DFT results

- product complex of the gas-phase protolysis Pt(CH2CHCH2)2 + CH3C(O)OH → Pt(CH2CHCH2)(CH3C(O)O) + CH3CHCH2, total electron spin 0: ωB97X-D3(BJ) H–C distance (bond formed in the reaction) 1.10 Å, H-C MBO (bond formed on reaction) 0.96
- transition state of the gas-phase silylation Rh(MeCp)(chd) + SiH4 → Rh(SiH3)(chd) + MeCpH, singlet path; MeCpH: 1-methylcyclopentadiene, chd: 1,3-cyclohexadiene: ωB97X-D3(BJ) H-C distance (forming bond) 1.61 Å, MBO of the forming H–C bond 0.34
- Sn(CH3)2(OH)2 + H2O → Sn(CH3)(OH)3 + CH4 TS (protolysis, gas phase), singlet-state reaction: ωB97X-D3(BJ) H-C distance (forming bond) 1.37 Å, MBO of the forming H–C bond 0.49
- transition state of the gas-phase protolysis Ru(C2H5)Cp(CO)2 + CH3CH2OH → Ru(CH3CH2O)(C2H5)(CO)2 + CpH, singlet-state reaction: ωB97X-D3(BJ) H-C distance (forming bond) 1.25 Å, MBO of the forming H–C bond 0.64
- transition state of the gas-phase protolysis Pt(CH3)(NH2)2Cp + NH3 → Pt(NH2)3Cp + CH4, singlet-state reaction: ωB97X-D3(BJ) H-C distance (forming bond) 1.33 Å, MBO of the forming H–C bond 0.53
- the transition state of the gas-phase protolysis Al(CH3CH(CH3)O)(CH3)2 + CH3CH2OH → Al(CH3CH(CH3)O)(CH3CH2O)(CH3) + CH4, singlet path: ωB97X-D3(BJ) H-C distance (forming bond) 1.47 Å, MBO of the forming H–C bond 0.39
- transition state of the gas-phase protolysis MoCp2Cl2 + N2H4 → Mo(NH2NH)CpCl2 + CpH, triplet channel, reaction step 2 of 2: ωB97X-D3(BJ) H–C distance (bond formed in the reaction) 1.48 Å, H-C MBO (bond formed on reaction) 0.53
- Ta(CH3)2(OH)Cl2 + H2O → Ta(CH3)(OH)2Cl2 + CH4 TS (protolysis, gas phase), singlet-state reaction: ωB97X-D3(BJ) H-C distance (forming bond) 1.42 Å, MBO of the forming H–C bond 0.39
- Pt(CH2CHCH2)2 + HI → Pt(CH2CHCH2)I + CH3CHCH2 TS (protolysis, gas phase), S = 0 pathway, step 2 of 2: ωB97X-D3(BJ) H–C distance (bond formed in the reaction) 1.75 Å, H-C MBO (bond formed on reaction) 0.28
- the product complex of the gas-phase protolysis MnCp2 + PH3 → Mn(PH2)Cp + CpH, sextet: ωB97X-D3(BJ) H–C distance (bond formed in the reaction) 1.10 Å, H-C MBO (bond formed on reaction) 0.91
- the product complex of the gas-phase protolysis Ru(CH2CHCH2)2(cod) + HCl → Ru(CH2CHCH2)(cod)Cl + CH3CHCH2, singlet; cod: 1,5-cyclooctadiene: ωB97X-D3(BJ) H–C distance (bond formed in the reaction) 1.10 Å, H-C MBO (bond formed on reaction) 0.95